{"compound": "an O dangling bond (backed by three Hf) near the interface of amorphous HfO2 on monolayer WS2", "system": "1.5 Å into the amorphous HfO2 from interface 2", "method": "r2SCAN+rVV10", "remark": "one site in one model; one charge is only metastable; the same calculation in HSE06 missed its lab check", "transition level above valence band of monolayer WS2 (0/-1) [eV]": -0.26}